Calculated properties

| Compound | Symmetry | System | Functional | Calculated band gap [eV] |
|---|---|---|---|---|
| NbNiAs | - | (100) film, about 9 Å thick | MS1 | 0.0 |
| Mg5Se2S2Te | Cm | - | DFT-PBEsol | 1.7 |
| Sn4ZrHfBa2O14 | No. 5 | - | SG4 | 2.2 |
| Cu2La | - | (110) surface slab, about 13 Å thick, with Ag for the outermost Cu | BEEF-vdW | 0.0 |